Computed values

formula	system	method	remark	result
H loss from cyclo[CH$_2$CH$_2$CH$_2$CH$_2$CH$_2$CH$_2$CH$_2$CH$_2$]* to the surface, giving cyclo[CH$_2$CH$_2$CH$_2$CH$_2$CH$_2$CH$_2$CH$_2$CH]* + H*, on Ir(111)	-	optB88-vdW//rev-vdW-DF2	not checked against measurements	energy of reaction with all species adsorbed separately 0.03 eV
clean Si(001)-(2×1) under −3.0% biaxial strain	reaction As (adatom) + Si (top layer) → As (top layer) + Si (adatom) (an adatom's exchange into the top layer), periodic surface cell, 2.22 nm²	HSE06-D3(BJ)//r2SCAN+rVV10	not checked against measurements; a bare dimer is flat rather than buckled in some state	ΔE$_{rxn}$ 0.20 eV